Computed values

- Ba3Bi2MnO9 [#164]: r2SCAN+U states at the Fermi level 0.072 per eV per atom
- Mg4Ag3Ga4 [C2/m]: r²SCAN states at the Fermi level 0.29 per eV per atom
- Zr2FeIr3 [#166]: r²SCAN states at the Fermi level 0.71 per eV per atom
- Ca2Cu3Al9 [#15]: r²SCAN states at the Fermi level 0.38 per eV per atom
- ScFeGa [#38]: r²SCAN states at the Fermi level 0.39 per eV per atom
- Y2Rh6B [#225]: r²SCAN states at the Fermi level 0.65 per eV per atom
- Fe3Rh [#71]: r²SCAN states at the Fermi level 0.38 per eV per atom
- Ta6Mn5Fe [#71]: r²SCAN states at the Fermi level 0.45 per eV per atom
- Ba2Pt4Sn3As [#115]: r²SCAN states at the Fermi level 0.50 per eV per atom
- Na2CeSnBr8 [P2/m]: r2SCAN+rVV10 states at the Fermi level 0.71 per eV per atom
- Sr8In2Sn [#71]: r²SCAN states at the Fermi level 0.36 per eV per atom
- RhIr2Ga8 [#12]: r²SCAN states at the Fermi level 0.24 per eV per atom
- Pd8PtAl2 [#12]: r²SCAN states at the Fermi level 0.77 per eV per atom
- Ni2PdSe4 [#227]: r²SCAN states at the Fermi level 0.45 per eV per atom
- ErRh2Ge2 [#139]: r²SCAN states at the Fermi level 0.47 per eV per atom
- Sc2ZnIn3 [#69]: r²SCAN states at the Fermi level 0.46 per eV per atom
- Cu14ZnGe [#38]: r²SCAN states at the Fermi level 0.32 per eV per atom
- Na2TeCl5 [#63]: r2SCAN+rVV10 states at the Fermi level 0.064 per eV per atom
- CoCu2Al7 [#128]: r²SCAN states at the Fermi level 0.26 per eV per atom
- Tl9ThTe6 [#87]: r2SCAN+rVV10 states at the Fermi level 0.41 per eV per atom
- La3IrAl3Ge2 [P-62m]: r²SCAN states at the Fermi level 0.27 per eV per atom
- YReB4 [#55]: r²SCAN states at the Fermi level 0.26 per eV per atom
- Y2HfPt2 [#127]: r²SCAN states at the Fermi level 0.80 per eV per atom
- Y2CoPdGe4 [#38]: r²SCAN states at the Fermi level 0.38 per eV per atom